formula	system	method	remark	result
P21/c-HfO2	in-plane lattice fixed to the polar phase's (101) plane at -1% biaxial strain, most stable orientation of this phase	r2SCAN+rVV10	the monoclinic phase is strongly distorted	β 95.0 °; unit-cell volume per cation site 34.99 Å3; (σxx + σyy)/2 with z along the plane normal, tensile positive 1.0 GPa
Ce-substituted ZrO2 (monoclinic, P21/c) with a Ce cation fraction of 6.25%	in-plane lattice fixed to the polar phase's (001) plane at +1% biaxial strain, most stable orientation of this phase, one Zr30Ce2O64 special quasirandom structure	r2SCAN+rVV10	-	β 98.8 °; unit-cell volume per cation site 35.64 Å3; (σxx + σyy)/2 with z along the plane normal, tensile positive 3.1 GPa
vacancy-compensated Ca-doped HfO2 (monoclinic, P21/c) with 9.38% Ca on cation sites and 4.69% vacancies on O sites	σ = 0, single SQS configuration, Hf29Ca3O61	r2SCAN+rVV10	-	β 98.7 °; unit-cell volume per cation site 34.82 Å3
monoclinic (P21/c) ZrO2 with Ga on 12.5% of the cation sites and Nb on 12.5% of the cation sites	stress-free, one quasi-random Zr24Ga4Nb4O64 cell	r2SCAN+rVV10	-	β 98.4 °; unit-cell volume per cation site 34.26 Å3
P21/c-phase ZrO2 with 3.12% of cation sites Y, 3.12% of cation sites Sc and 1.56% of O sites vacant to compensate charge	σ = 0, single SQS configuration, Zr30YScO63	r2SCAN+rVV10	-	β 99.2 °; unit-cell volume per cation site 35.18 Å3
monoclinic (P21/c) HfO2 with Zr on 50% of the cation sites	stress-free, one quasi-random Hf16Zr16O64 cell	r2SCAN+rVV10	-	β 99.2 °; unit-cell volume per cation site 34.63 Å3
monoclinic (P21/c) ZrO2 where Y occupies 6.25% of the cation sites and F occupies 3.12% of the anion sites	σ = 0, single SQS configuration, Zr30Y2O62F2	r2SCAN+rVV10	-	β 99.1 °; unit-cell volume per cation site 35.49 Å3
P21/c-Hf0.5Zr0.5O2	in-plane lattice fixed to the polar phase's (001) plane at 0% biaxial strain, most stable orientation of this phase, one Hf16Zr16O64 special quasirandom structure	r2SCAN+rVV10	-	β 98.6 °; unit-cell volume per cation site 34.40 Å3; (σxx + σyy)/2 with z along the plane normal, tensile positive -0.7 GPa
vacancy-compensated Mg-doped Hf0.5Zr0.5O2 (monoclinic, P21/c) with 3.12% Mg on cation sites and 1.56% vacancies on O sites	σ = 0, single SQS configuration, Zr16Hf15MgO63	r2SCAN+rVV10	-	β 99.3 °; unit-cell volume per cation site 34.63 Å3
Sc:Hf0.5Zr0.5O2, monoclinic P21/c, with Sc on 6.25% of cation sites, compensating V_O on 1.56% and uncompensated V_O on 3.12% of O sites	σ = 0, single SQS configuration, Hf15Zr15Sc2O61	r2SCAN+rVV10	-	β 99.1 °; unit-cell volume per cation site 34.49 Å3
(Sc, Nb) co-doped monoclinic HfO2 (P21/c) with 3.12% Sc and 3.12% Nb on the cation sites	σ = 0, single SQS configuration, Hf30ScNbO64	r2SCAN+rVV10	-	β 99.3 °; unit-cell volume per cation site 34.15 Å3
(Sr, Ta) co-doped monoclinic ZrO2 (P21/c) with 3.12% Sr and 6.25% Ta on the cation sites	σ = 0, single SQS configuration, Zr29Ta2SrO64	r2SCAN+rVV10	-	β 99.0 °; unit-cell volume per cation site 35.07 Å3
(Gd, Ta) co-doped monoclinic HfO2 (P21/c) with 3.12% Gd and 3.12% Ta on the cation sites	σ = 0, single SQS configuration, Hf30GdTaO64	r2SCAN+rVV10	-	β 99.2 °; unit-cell volume per cation site 34.36 Å3
P21/c-phase Hf0.5Zr0.5O2 with 3.12% of cation sites Y, 3.12% of cation sites Sc and 1.56% of O sites vacant to compensate charge	σ = 0, single SQS configuration, Hf15Zr15YScO63	r2SCAN+rVV10	-	β 99.2 °; unit-cell volume per cation site 34.79 Å3
monoclinic (P21/c) Hf0.5Zr0.5O2 with Sc on 6.25% of the cation sites and F on 3.12% of the anion sites	stress-free, one quasi-random Hf15Zr15Sc2O62F2 cell	r2SCAN+rVV10	-	β 99.3 °; unit-cell volume per cation site 34.65 Å3
monoclinic (P21/c) Hf0.5Zr0.5O2 with La on 3.12% of the cation sites, Y on 3.12% of the cation sites and compensating vacancies on 1.56% of the O sites	stress-free, one quasi-random Hf15Zr15LaYO63 cell	r2SCAN+rVV10	-	β 98.9 °; unit-cell volume per cation site 35.09 Å3
Te-substituted HfO2 (monoclinic, P21/c) with a Te cation fraction of 6.25%	σ = 0, single SQS configuration, Hf30Te2O64	r2SCAN+rVV10	-	β 99.2 °; unit-cell volume per cation site 34.70 Å3
(In, Nb) co-doped monoclinic ZrO2 (P21/c) with 12.5% In and 12.5% Nb on the cation sites	σ = 0, single SQS configuration, Zr24In4Nb4O64	r2SCAN+rVV10	-	β 98.8 °; unit-cell volume per cation site 34.77 Å3
(Lu, Nb) co-doped monoclinic HfO2 (P21/c) with 3.12% Lu and 3.12% Nb on the cation sites	σ = 0, single SQS configuration, Hf30LuNbO64	r2SCAN+rVV10	-	β 99.3 °; unit-cell volume per cation site 34.27 Å3
monoclinic P21/c phase of Hf0.25Zr0.75O2 with 1.56% uncompensated vacancies on the O sublattice	σ = 0, single SQS configuration, Zr24Hf8O63	r2SCAN+rVV10	-	β 99.1 °; unit-cell volume per cation site 34.75 Å3
monoclinic (P21/c) ZrO2 with Si on 6.25% of the cation sites and uncompensated vacancies on 3.12% of the O sites	stress-free, one quasi-random Zr30Si2O62 cell	r2SCAN+rVV10	-	β 100 °; unit-cell volume per cation site 35.08 Å3
monoclinic (P21/c) ZrO2 with Ge on 12.5% of cation sites, the dopants filling adjacent cation planes in turn, normal to the polar phase's b axis	Zr28Ge4O64 supercell, zero stress	r2SCAN+rVV10	the monoclinic phase is strongly distorted	β 98.3 °; unit-cell volume per cation site 34.51 Å3
(Ga, Ta) co-doped monoclinic ZrO2 (P21/c) with 6.25% Ga and 6.25% Ta on the cation sites	σ = 0, single SQS configuration, Zr28Ga2Ta2O64	r2SCAN+rVV10	-	β 98.9 °; unit-cell volume per cation site 34.68 Å3
Ge-substituted ZrO2 (monoclinic, P21/c) with a Ge cation fraction of 6.25%	in-plane lattice fixed to the polar phase's (001) plane at -3% biaxial strain, most stable orientation of this phase, one Zr30Ge2O64 special quasirandom structure	r2SCAN+rVV10	-	β 97.2 °; unit-cell volume per cation site 33.78 Å3; (σxx + σyy)/2 with z along the plane normal, tensile positive -10.5 GPa